Q: What does PBEsol give for ZrAuAg₄ intermetallic (space group P6/mmm) (in the ZrAuZn₄ lattice)?
A: The D(E) averaged from about 0.2 eV below to about 0.2 eV above E_F is 0.497 states/eV per atom.

Q: What does LDA give for AgCu2Zn4 (space group I4/mmm)?
A: The D(E) averaged from about 0.2 eV below to about 0.2 eV above E_F is 0.218 states/eV per atom.

Task: estimate the WC result for HfPdTe4 (space group P-3m1).
Answer: D(E) averaged from about 0.2 eV below to about 0.2 eV above E_F 0.348 states/eV per atom

Q: What does LDA give for CaZnGa2Al (space group I-4m2) (+3% biaxial strain in the (001) plane)?
A: The D(E) averaged from about 0.2 eV below to about 0.2 eV above E_F is 0.266 states/eV per atom.

Q: What does PBEsol give for TiCo₂In intermetallic (space group Fm3̄m)?
A: The D(E) averaged from about 0.2 eV below to about 0.2 eV above E_F is 0.462 states/eV per atom, the average band velocity magnitude at E_F is 3.275 10⁵ m/s, the spin polarization P close to the Fermi level is 69.26 % and the maximum spin magnetic moment on a single atom is 0.637 μ_B.

Q: What does r²SCAN give for hafnium palladium phosphide (HfPd₂P₂) (space group P3̄m1)?
A: The D(E) averaged from about 0.2 eV below to about 0.2 eV above E_F is 0.595 states/eV per atom, the directionally averaged bare plasma frequency is 5.883 eV, the intraband plasma frequency ω_p (E ∥ ab) is 5.769 eV, the bare c-axis plasma frequency ω_p,c is 6.105 eV, the ρ_0λ averaged over transport directions is 8.933 10⁻¹⁶ Ω m² and the ρ_0λ within the basal plane is 9.242 10⁻¹⁶ Ω m².

Task: estimate the WC result for Zr₂IrCo₃ intermetallic (space group R3̄m).
Answer: D(E) averaged from about 0.2 eV below to about 0.2 eV above E_F 1.194 states/eV per atom

Task: estimate the rev-vdW-DF2 result for rhodium antimonide (Rh₅Sb₃) (space group Cmmm).
Answer: D(E) averaged from about 0.2 eV below to about 0.2 eV above E_F 0.896 states/eV per atom

Task: estimate the rev-vdW-DF2 result for LiSi (space group P3m1).
Answer: D(E) averaged from about 0.2 eV below to about 0.2 eV above E_F 0.112 states/eV per atom

Q: What does LDA give for Pt4Pd3In (space group I4/mmm)?
A: The D(E) averaged from about 0.2 eV below to about 0.2 eV above E_F is 1.290 states/eV per atom.

Task: estimate the BEEF-vdW result for calcium silver silicide (CaAg₃Si₂) (space group P6/mmm).
Answer: D(E) averaged from about 0.2 eV below to about 0.2 eV above E_F 0.458 states/eV per atom

Q: What does optB86b-vdW give for cubic Laves phase Co₂Nb?
A: The D(E) averaged from about 0.2 eV below to about 0.2 eV above E_F is 1.602 states/eV per atom.

Q: What does SCAN give for tantalum zirconium nitride (Ta₃ZrN₄) (space group P6̄m2)?
A: The D(E) averaged from about 0.2 eV below to about 0.2 eV above E_F is 0.269 states/eV per atom.

Task: estimate the r²SCAN result for RhCo7 (space group Fm-3m) (on the lattice of RhCu7).
Answer: D(E) averaged from about 0.2 eV below to about 0.2 eV above E_F 0.723 states/eV per atom, spin polarization P close to the Fermi level -60.83 % and maximum spin magnetic moment on a single atom 2.030 μ_B

Q: What does r²SCAN give for LaPt2Cd2 (space group I4/mmm) (on the lattice of LaPt2Sn2)?
A: The D(E) averaged from about 0.2 eV below to about 0.2 eV above E_F is 0.617 states/eV per atom, the directionally averaged bare plasma frequency is 4.823 eV, the intraband plasma frequency ω_p (E ∥ ab) is 5.037 eV, the ρ_0λ averaged over transport directions is 12.73 10⁻¹⁶ Ω m², the ρ_0λ within the basal plane is 11.60 10⁻¹⁶ Ω m² and the out-of-plane (c-axis) ρλ product is 15.81 10⁻¹⁶ Ω m².

Task: estimate the HSE06 result for ZrNiZnAl (space group P-3m1) (on the lattice of ZrNiAuAl).
Answer: D(E) averaged from about 0.2 eV below to about 0.2 eV above E_F 0.401 states/eV per atom

Task: estimate the r²SCAN result for Cu2Ag2Zn (space group I4/mmm) (on the lattice of Pd2Ag2Zn).
Answer: D(E) averaged from about 0.2 eV below to about 0.2 eV above E_F 0.290 states/eV per atom

Task: estimate the LDA result for V2GaC (space group P63/mmc) (+3.6% uniaxial strain along [11-20], other dimensions held).
Answer: D(E) averaged from about 0.2 eV below to about 0.2 eV above E_F 0.564 states/eV per atom, E(ε) − E(0) 16.10 meV/atom and σ (uniaxial, tension positive) 12.19 GPa

Task: estimate the r²SCAN+rVV10 result for SnSiC₃ (space group R3̄m) (in the GeSiC₃ lattice).
Answer: D(E) averaged from about 0.2 eV below to about 0.2 eV above E_F 0.109 states/eV per atom

Q: What does v2-sregTM give for MnCo4Ga3 (space group R-3m) (-3.6% biaxial strain in the (0001) plane)?
A: The D(E) averaged from about 0.2 eV below to about 0.2 eV above E_F is 0.552 states/eV per atom, the spin polarization P close to the Fermi level is 41.94 % and the maximum spin magnetic moment on a single atom is 2.897 μ_B.

Task: estimate the PBEsol result for NaGa₄ intermetallic (space group I4/mmm).
Answer: D(E) averaged from about 0.2 eV below to about 0.2 eV above E_F 0.213 states/eV per atom, directionally averaged bare plasma frequency 5.558 eV, intraband plasma frequency ω_p (E ∥ ab) 6.452 eV, bare c-axis plasma frequency ω_p,c 3.070 eV, ρ_0λ averaged over transport directions 17.88 10⁻¹⁶ Ω m² and ρ_0λ within the basal plane 13.46 10⁻¹⁶ Ω m²

Q: What does PBEsol give for HfZrMo₄ intermetallic (space group F4̄3m) (in the HfZrCo₄ lattice)?
A: The D(E) averaged from about 0.2 eV below to about 0.2 eV above E_F is 0.598 states/eV per atom.

Task: estimate the HSE06 result for rock-salt InTe.
Answer: D(E) averaged from about 0.2 eV below to about 0.2 eV above E_F 0.470 states/eV per atom and average band velocity magnitude at E_F 9.645 10⁵ m/s

Q: What does HSE06 give for HfTiMoZn intermetallic (space group F4̄3m)?
A: The D(E) averaged from about 0.2 eV below to about 0.2 eV above E_F is 0.720 states/eV per atom, the average band velocity magnitude at E_F is 4.058 10⁵ m/s, the Hill shear modulus is 43.64 GPa, the aggregate Young's modulus Y (VRH) is 119.3 GPa, the elastic stiffness constant C11 is 203.6 GPa and the elastic stiffness constant C12 is 122.6 GPa.

Q: What does mTASK give for Fe₂CoPtNi₂ intermetallic (space group P4mm) (-2.4% equibiaxial strain in (110), other strain components zero)?
A: The D(E) averaged from about 0.2 eV below to about 0.2 eV above E_F is 0.736 states/eV per atom, the spin polarization P close to the Fermi level is -65.48 % and the maximum spin magnetic moment on a single atom is 3.154 μ_B.

Q: What does SCAN give for VPt (space group P4/mmm) (+3% biaxial strain in the (100) plane)?
A: The D(E) averaged from about 0.2 eV below to about 0.2 eV above E_F is 0.610 states/eV per atom, the average band velocity magnitude at E_F is 5.024 10⁵ m/s, the E(ε) − E(0) is 45.63 meV/atom and the direction-averaged in-plane stress σ_ip (positive for tension) is 17.96 GPa.

Task: estimate the r²SCAN result for CaAu₂AgZn₂ intermetallic (space group P3̄m1).
Answer: D(E) averaged from about 0.2 eV below to about 0.2 eV above E_F 0.345 states/eV per atom

Task: estimate the TM result for W3Cu2Al3 (space group P3m1).
Answer: D(E) averaged from about 0.2 eV below to about 0.2 eV above E_F 0.573 states/eV per atom

Q: What does optB86b-vdW give for WRu₂Ni intermetallic (space group P4/mmm) (+2% strain along [001], no Poisson relaxation)?
A: The D(E) averaged from about 0.2 eV below to about 0.2 eV above E_F is 0.668 states/eV per atom, the average band velocity magnitude at E_F is 4.213 10⁵ m/s, the E(ε) − E(0) is 6.790 meV/atom and the σ (uniaxial, tension positive) is 8.242 GPa.

Task: estimate the revTPSS result for Ti₃ZrC₂S₂ (space group P3m1).
Answer: D(E) averaged from about 0.2 eV below to about 0.2 eV above E_F 0.247 states/eV per atom

Q: What does r²SCAN give for ZnCu₂SiO₄ (space group I4̄)?
A: The D(E) averaged from about 0.2 eV below to about 0.2 eV above E_F is 0.524 states/eV per atom.

Task: estimate the HSE06 result for yttrium cobalt platinum boride (Y₂CoPtB) (space group P4/mmm) (+3% biaxial strain parallel to (110)).
Answer: D(E) averaged from about 0.2 eV below to about 0.2 eV above E_F 0.450 states/eV per atom, E(ε) − E(0) 22.73 meV/atom and direction-averaged in-plane stress σ_ip (positive for tension) 6.285 GPa